Calculated properties

lanthanum aluminum germanide (LaAlGe) (#109), at the r2SCAN equilibrium geometry
functional: HSE06 + Boltzmann transport with a constant mean free path
remark: the same calculation in r2SCAN missed its lab check; its Fermi surface is small, so slight doping could change this greatly; this method found a gap on its coarse mesh, which may be false
apparent carrier concentration from the magnitude of the mean Hall coefficient at 295 K: 0.285 ×10²² cm⁻³
μH/λ at 295 K (mean free path λ in nm): 1.42 cm²/(V s)

w-Ga0.75Sc0.25N:Gd with Gd at 8.33% of cation sites, zero stress, single Ga32Sc12Gd4N48 SQS, homogeneous polarization switching via the nonpolar h-BN-like phase
functional: DFT-r2SCAN
remark: not checked against measurements
ferroelectric switching barrier: 239.7 meV per formula unit
energy of the switched state relative to the initial state, with the dopant sites unchanged: 8.8 meV per formula unit

atomic O adsorbed on fluorinated monoclinic HfO2(001), with 7.6 bridging F per nm², adsorbate loading of 0.95 per nm²
functional: HSE06-D3//r²SCAN+rVV10
remark: not checked against measurements; one of several forms of this termination; the surface is metastable, as it has a lower form
electronic adsorption energy ΔE_ads, exothermic negative: -1.75 eV
ΔE_ads relative to ½ O2(g): 0.96 eV

IGZO (InGaZnO4) (#10), oxygen divacancy, ordered cations, ground-state configuration in each charge state
functional: DFT-HSE06
remark: a charge isn't stable at this strain; not checked against measurements
change in defect formation energy at +1.5% volumetric strain under hydrostatic deformation, charge state 0: 157 meV
strain-induced shift in formation energy under +2% in-plane biaxial strain on (001), charge state q = 0: 349 meV
strain-induced shift in formation energy for charge state q = 0, uniaxial stress along [100], ε = +1%: 80 meV

4H-SiC(0001), with one H on each top Si atom, after adsorbing 6.1 HF per nm², removal of one surface atom as SiF3(g), 0.98 nm² cell
functional: HSE06//r²SCAN+rVV10
remark: not checked against measurements; a rebuilt layer, which a real surface needn't reach; an upper bound; on the hexagonally stacked one of this polytype's two terraces
ΔE_rem (minimum over sites found, any ligands supplied by the surface): 3.06 eV

XeF2 on AlN(0001) terminated by a 3:1 mix of NH2 and NH3 on the top Al atoms, adsorbed as the whole molecule, 1.00 per square nanometre
functional: HSE06-D3//r²SCAN+rVV10
remark: not checked against measurements; the slab has an unscreened polarization field; at best metastable, as a reacted form is lower in r2SCAN+rVV10
electronic adsorption energy ΔE_ads, exothermic negative: -0.32 eV

N2 adsorbed on the clean Si-Co-Si-terminated CoSi2(111) surface, adsorbed as the whole molecule, 0.91 per square nanometre
functional: r²SCAN+rVV10
E_def,surf: 0.47 eV
molecular deformation energy on adsorption: 0.03 eV
interaction energy between the deformed adsorbate and the deformed surface: -0.94 eV
ΔEc,nl on adsorption (nonlocal dispersion term): -0.14 eV
change in zero-point energy upon adsorption: 0.07 eV
harmonic wavenumber of the highest-frequency adsorbate mode: 2202 cm⁻¹

α-cristobalite SiO2(101) surface with 4.9 single silanol groups per nm², gain peak (mostly the O-H stretch of OH bonded to Si) in the infrared difference spectrum (after less before, reacting groups only, field normal to the surface, 20 cm-1 line width) of the step O-H* + Hf(OMe)4 → O-Hf(OMe)3* + MeOH, 1.6 nm² per periodic cell
functional: r²SCAN+rVV10
remark: such values missed their lab check in r2SCAN+rVV10; the product may have lower forms
harmonic vibrational frequency: 3807 cm⁻¹

initially bare In2O3(111) slab in the bixbyite structure with 5.1 O/nm² removed and 2 Br added in place of each, 1.78 nm² slab cell
functional: r²SCAN+rVV10
remark: a rebuilt layer, which a real surface needn't reach
nbb,broken per simulation cell: 4

gas-phase reaction SiH3(NsBu2) → SiH2(NsBu2) + H
functional: PBE0-D3(BJ)
initial-state Si-H bond length for the ligand that is lost: 1.496 angstrom
overall Wiberg-Mayer bond order between the leaving ligand and the rest of the complex: 0.89
relaxed force constant of the breaking bond: 265 N/m
Bader fragment charge of the leaving ligand before dissociation: -0.69 e
De to unrelaxed fragments: 369 kJ mol⁻¹

the reaction CH3OH* + O* → CH3O* + OH* on Ru(0001) precovered with 11.8 O per nm², 1.02 nm² cell
functional: rev-vdW-DF2
remark: not checked against measurements
energy of reaction with all species adsorbed separately: 0.01 eV

dissociative attachment of a free electron to S2Cl2 (gas phase, products SSCl⁻ and Cl), parent molecule: disulfur dichloride
functional: B2GP-PLYP-D3(BJ)//ωB97X-D3(BJ)
remark: not checked against measurements; a ground state's spin is unsure
0 K thermochemical threshold energy: -0.18 eV

gas-phase dissociative ionization e⁻ + CF3C≡CF → CF3 + C2F⁺ + 2 e⁻, parent molecule: tetrafluoropropyne
functional: ωB97M-V//ωB97X-D3(BJ)
0 K thermochemical threshold energy: 16.39 eV

C2H2–MoSi2(110) adsorption system (tetragonal substrate, molybdenum/silicon surface termination)
functional: detailed balance with unit sticking on r²SCAN+rVV10//rev-vdW-DF2
remark: the same calculation in rev-vdW-DF2 missed its lab check on binding energies
log10(kd/s⁻¹) for desorption at 200 °C: -17.4
log10(kd/s⁻¹) for desorption at 300 °C: -11.4
log10(kd/s⁻¹) for desorption at 400 °C: -7.1

rock-salt ZrN(001) / hcp Ru(0001) junction, lower crystal first, 3:5 ratio of surface cells, max. strain 1.1%, 14° between close-packed directions of adjacent crystals
functional: PBEsol + Landauer transport
remark: the same calculation in r2SCAN missed its lab check on sharp joins of pure metals; an idealized interface
RA product: 2.02 fΩ m²
mean electron reflectivity (incidence from the lower ZrN): 65.8 %
1 − T̄ for electrons incident from the upper Ru (T̄ = mean transmission probability): 78.6 %
Landauer conductance per unit cross-sectional area: 0.3582 ×10¹⁵ S/m²

an isolated pair of neutral Si and Te atoms, lowest electronic state found, the interaction energy over the bare nuclei's repulsion
functional: scalar-relativistic r²SCAN
remark: not checked against measurements
interatomic screening function at 0.6 Å separation: 0.0462
interatomic screening function at 0.7 Å separation: 0.0329
interatomic screening function at 0.8 Å separation: 0.0230
interatomic screening function at 0.9 Å separation: 0.0162
interatomic screening function at 1 Å separation: 0.0117
interatomic screening function at 1.1 Å separation: 0.00864

wurtzite gallium(III) nitride, complex formed by a B atom occupying a Ga lattice site and an As atom occupying a N lattice site, charge-state-specific ground-state geometry
functional: DFT-r2SCAN
remark: not checked against measurements
lowest diagonal component of the elastic dipole tensor in its principal axes, for charge state +1 and a Fermi level at the valence band edge (positive if it swells the crystal): 4.5 eV
median eigenvalue of Pij for q = +1 and EF = Ev (positive = lattice expansion): 6.3 eV
elastic dipole tensor, max. principal value (q = +1, EF at VBM, > 0 for expansion): 8.3 eV

the gas-phase ion-pair formation e⁻ + SiEtCl2 → SiCl2⁻ + C2H5⁺ + e⁻
functional: PBE0-D3(BJ)//ωB97X-D3(BJ)
remark: not checked against measurements
0 K thermochemical threshold energy: 8.86 eV

unpassivated Au(111) surface, reaction SiMe3(NMe2) → SiMe3* + NMe2* (dissociative adsorption), in-plane supercell area 1.16 nm²
functional: rev-vdW-DF2//r²SCAN+rVV10
remark: r2SCAN+rVV10 missed its lab check on barriers; a structure isn't fully relaxed
reverse barrier height Eb,rev: 0.50 eV

diamond cubic silicon (#227), substitutional Cl, charge +2, spin 1/2, about C2v symmetry, nucleus: Si with 4 Si at 2.35 to 2.36 Å, 5.68 Å from the atom with the most spin, mean of 2 alike
functional: DD-PBE0 on HSE06 geometries
Voronoi spin population of the atom: 0.005 electrons

amorphous hydrogenated silicon carbonitride (a-SiCN:H) containing 21 at.% hydrogen (Si46N32C26H28 model), one NO molecule, energetically preferred site in one glass model, centered 2.41 Å from the nearest atom of the unperturbed network, closest approach N–H at 2.19 Å, guest at rest
functional: r²SCAN+rVV10
remark: the glass is a bond-switching model; the search can miss sites where the gas takes an electron or reacts; for the intact gas, which may also react with the glass
highest harmonic eigenfrequency of the guest with the glass immobilised: 1950 cm⁻¹
2nd highest harmonic eigenfrequency of the guest with the glass immobilised: 150 cm⁻¹
3rd highest guest harmonic frequency in the frozen-host approximation: 110 cm⁻¹
rigid-host harmonic frequency ω of guest mode 4 (in descending order of frequency): 100 cm⁻¹
rigid-host harmonic frequency ω of guest mode 5 (in descending order of frequency): 60 cm⁻¹
rigid-host harmonic frequency ω of guest mode 6 (in descending order of frequency): 50 cm⁻¹

Mo(110), with half a layer of O in threefold hollows (2×1), Cl atom (bonded to Mo; Cl-Mo 2.23 Å; one of 2 alike) of intact adsorbed MoCl5, coverage 0.89 per nm²
functional: r²SCAN on r²SCAN+rVV10 geometries
remark: partly dissociated, with a bond stretched by over 18%; at best metastable, as a reacted form is lower
ground-state Bader charge of Cl: -0.42 e
q_Bader(Cl) with the core hole (hole charge included): 0.06 e
Bader electrons gained by the adsorbate upon core-hole creation (overestimates the charge transfer): 0.88

(2×1) reconstruction of clean Ge(001), band of the symmetric Si-H stretch of SiH2 bonded to Ge and Si (one mode per cell) at the reacting site after the step Si2H6(g) → Si2H5* + H* (at neighbouring atoms of two dimers in one row (bare Ge and bare Ge)), 2.6 nm² per periodic cell
functional: DFT-PBEsol
remark: the product may have lower forms
harmonic vibrational frequency: 2117 cm⁻¹

wurtzite beryllia, Cu atom occupying a Be lattice site
functional: DD-RSH-CAM
remark: less sure for a partly filled d or f shell; the host's gap may be too wide; this method missed its lab check
(0/+1) charge transition level above the VBM: 1.87 eV
(0/+1) charge transition level below the CBM: 9.80 eV
(−1/0) charge transition level above the VBM: 6.60 eV
(−1/0) charge transition level below the CBM: 5.07 eV
(−3/−1) charge transition level above the VBM: 10.90 eV
(−3/−1) charge transition level below the CBM: 0.77 eV